PET-MAD corrected by r²SCAN, by classical dynamics predicts that cryolite (sodium aluminum hexafluoride) (element: Na, temperature: 800, vacancies: 2) has a log₁₀ D*(Na) (value or upper bound, 800 K, 2% Na vacancies, MD with a DFT-corrected MLIP) of -6.37 cm²/s, a log₁₀ Na-ion conductivity (or upper bound) at 800 K with 2% Na vacancies from MD with a DFT-corrected potential of -1.43 S/cm and a Na diffusion activation energy Ea (2% of Na sites vacant, MD with a DFT-corrected MLIP) of 0.36 eV.